a-In-Ga-O (cation ratio In:Ga = 3:1), Ga atom (bonded to 4 O; 3.29 Å from the defect) at an O vacancy holding one H (charge -1; as H on metal; the missing O was bonded to 3 In and 1 Ga; nearest metals In at 1.9 Å, In at 2.0 Å, Ga at 2.1 Å, In at 2.7 Å and Ga at 3.7 Å) | r2SCAN (remark: such values missed their lab check; a learned potential made the glass; it may ionize in a larger cell; metals trap two of the electrons, and in HSE06 such forms are almost never as stable as charge +1) | ⁷¹Ga quadrupolar coupling constant C_Q: 21.6 MHz | electric field gradient asymmetry parameter: 0.84
amorphous Ga-Zn oxide (Ga:Zn = 5:1), Ga atom (bonded to 4 O; 2.48 Å from the defect) at interstitial H (charge +1; as a hydroxyl; nearest metals Ga at 2.3 Å, Ga at 2.5 Å, Zn at 2.6 Å, Ga at 2.6 Å and Zn at 3.1 Å) | HSE06 on r2SCAN geometries (remark: such values missed their lab check; a learned potential made the glass) | ⁷¹Ga quadrupolar coupling constant C_Q: -11.6 MHz
a-Ga-Zn-O (cation ratio Ga:Zn = 1:1), Ga atom (bonded to 4 O; 3.91 Å from the defect) at interstitial H (charge -1; as H on metal; nearest metals Zn at 1.6 Å, Ga at 1.8 Å, Zn at 2.4 Å, Ga at 3.0 Å and Zn at 3.1 Å) | LAK on r2SCAN geometries (remark: such values missed their lab check; a learned potential made the glass; usually not the lowest form at this charge) | ⁷¹Ga quadrupolar coupling constant C_Q: -7.6 MHz
amorphous In-Ga oxide (In:Ga = 1:5), Ga atom (bonded to 5 O; 3.53 Å from the defect) at interstitial H (charge -1; as H on metal; nearest metals Ga at 1.9 Å, In at 1.9 Å, Ga at 3.0 Å, Ga at 3.2 Å and Ga at 3.5 Å) | HSE06 on r2SCAN geometries (remark: such values missed their lab check; a learned potential made the glass; usually not the lowest form at this charge; the sign means little, as η is near 1) | ⁷¹Ga quadrupolar coupling constant C_Q: -14.3 MHz
amorphous In-Ga oxide (In:Ga = 1:2), Ga atom (bonded to 4 O at 1.83 to 1.87 Å), defect-free, quenched sample 4 | HSE06 on r2SCAN geometries (remark: such values missed their lab check; a learned potential made the glass; the sign means little, as η is near 1) | ⁷¹Ga quadrupolar coupling constant C_Q: 12.2 MHz
amorphous InGaZnO4 (cooled at 3 K/ps), Ga atom (bonded to 4 O at 1.81 to 1.93 Å), defect-free, quenched sample 6 | HSE06 on r2SCAN geometries (remark: such values missed their lab check; a learned potential made the glass) | ⁷¹Ga quadrupolar coupling constant C_Q: -23.4 MHz
a-Ga-Zn-O (cation ratio Ga:Zn = 2:1), Ga atom (neighbours O at 1.80, 1.85, 1.88 and 1.93 Å; nearest metal Ga at 2.76 Å; 2.39 Å from the defect) at an O vacancy (charge +2; the missing O was bonded to 2 Ga and 1 Zn; nearest metals Ga at 2.0 Å, Ga at 2.4 Å, Zn at 2.9 Å, Ga at 3.0 Å and Zn at 3.7 Å) | HSE06 on r2SCAN geometries (remark: such values missed their lab check; a learned potential made the glass; includes a lasting rearrangement of the glass) | ⁷¹Ga quadrupolar coupling constant C_Q: -17.8 MHz | electric field gradient asymmetry parameter: 0.84
a-Ga-Zn-O (cation ratio Ga:Zn = 1:2), Ga atom (bonded to 5 O; to 4 O without the defect; 3.71 Å from the defect) at an O vacancy with one H 2.1 Å away (charge +1; as H on metal; the missing O was bonded to 3 Ga; the metals nearest to the vacant site are Ga at 1.9 Å, Ga at 2.2 Å, Ga at 2.4 Å, Zn at 2.6 Å and Zn at 2.7 Å) | HSE06 on r2SCAN geometries (remark: such values missed their lab check; a learned potential made the glass) | ⁷¹Ga quadrupolar coupling constant C_Q: -22.7 MHz
amorphous In-Ga-Zn oxide (In:Ga:Zn = 2:3:1), Ga atom (bonded to 5 O; to 4 O without the defect; 3.64 Å from the defect) at an O vacancy holding one H (charge +1; as H on metal; the missing O was bonded to 2 In, 1 Ga and 1 Zn; nearest metals Ga at 2.1 Å, In at 2.2 Å, Zn at 2.3 Å, In at 2.9 Å and Ga at 3.5 Å) | LAK on r2SCAN geometries (remark: such values missed their lab check; a learned potential made the glass; the sign means little, as η is near 1) | ⁷¹Ga quadrupolar coupling constant C_Q: 10.5 MHz
Ga2O3 in the amorphous phase, Ga atom (bonded to 5 O; to 4 O without the defect; 3.64 Å from the defect) at an O vacancy holding one H (charge -1; as H on metal; the missing O was bonded to 3 Ga; nearest metals Ga at 1.4 Å, Ga at 1.5 Å, Ga at 2.6 Å, Ga at 2.8 Å and Ga at 3.4 Å) | LAK on r2SCAN geometries (remark: such values missed their lab check; a learned potential made the glass; the structure isn't a minimum in HSE06; metals trap two of the electrons) | ⁷¹Ga quadrupolar coupling constant C_Q: 16.4 MHz
amorphous mixed oxide of indium, gallium and zinc in the atomic proportions 3:1:2, Ga atom (bonded to 4 O; to 5 O without the defect; 2.18 Å from the defect) at an O vacancy with one H 2.8 Å away (charge -1; as H on metal; the missing O was bonded to 2 In, 1 Ga and 1 Zn; the metals nearest to the vacant site are In at 1.5 Å, In at 2.1 Å, Zn at 2.2 Å, Ga at 2.2 Å and Ga at 3.4 Å) | LAK on r2SCAN geometries (remark: such values missed their lab check; a learned potential made the glass; metals trap two of the electrons, and in HSE06 such forms are almost never as stable as charge +1) | ⁷¹Ga quadrupolar coupling constant C_Q: 13.3 MHz
a-In-Ga-O (cation ratio In:Ga = 1:1), Ga atom (bonded to 4 O; to 5 O without the defect; 2.86 Å from the defect) at an O vacancy holding two H (charge +2; as one H on metal and a hydroxyl; the missing O was bonded to 3 Ga; nearest metals Ga at 1.9 Å, Ga at 2.0 Å, Ga at 2.4 Å, In at 3.3 Å and Ga at 3.3 Å) | r2SCAN (remark: such values missed their lab check; a learned potential made the glass) | ⁷¹Ga quadrupolar coupling constant C_Q: -23.7 MHz | electric field gradient asymmetry parameter: 0.72